r2SCAN meta-GGA predicts that MgNiAl in Imma has a bulk modulus B of 108 GPa.
HSE06 hybrid DFT gives AsSeCl in P3m1 a calculated Eg of 1.68 eV.
r2SCAN meta-GGA gives CaAu4Zn2 in I4/mmm a shear modulus of 20.3 GPa, a modulus of elasticity of 57.3 GPa, a Poisson ratio of 0.41, a theoretical density of 12.5 g/cm^3, a bulk modulus of 106 GPa and an elastic anisotropy index Aᵁ of 1.8.
r²SCAN+U+rVV10 gives Rb2KTiCl6 in Immm a magnetic moment at the Ti site of 0.83 μB.
r2SCAN meta-GGA gives Ba(ClO4)2 in Fddd a principal EFG component Vzz at the Ba site of -1.73 ×10²¹ V/m², an EFG asymmetry parameter η at the Ba site of 0.07, a magnitude of the Ba quadrupole coupling constant of 9.89 MHz, a highest ν_NQR(Ba) of 4.95 MHz, a principal EFG component Vzz at the Cl site of -1.15 ×10²¹ V/m² and an EFG asymmetry parameter η at the Cl site of 0.35.
r²SCAN+U gives CaCu3Cr2Sb2O12 in Pn-3 a shortest Cu–O bond length of 1.97 angstrom, a shortest Sb–O bond length of 1.98 angstrom, a shortest Cr–O bond length of 1.99 angstrom and a shortest Ca–O bond length of 2.62 angstrom.
r²SCAN + SOC gives ZrMnSi in P4/nmm a magnetocrystalline anisotropy constant of 1.27 MJ/m³ and a magnetocrystalline anisotropy (MCA) of 0.39 meV per magnetic atom.
r²SCAN+U gives Ti3VSb2(PO4)6 in R3 a number of electrons in occupied 3d states per Ti atom of 2.0, a centre of gravity of the occupied Ti 3d states with respect to the top of the valence band of -5.11 eV, a number of electrons in occupied 3d states per V atom of 3.4, a centre of gravity of the occupied V 3d states with respect to the top of the valence band of -0.78 eV, a number of electrons in occupied 5s states per Sb atom of 1.8 and a centre of gravity of the occupied Sb 5s states with respect to the top of the valence band of -9.22 eV.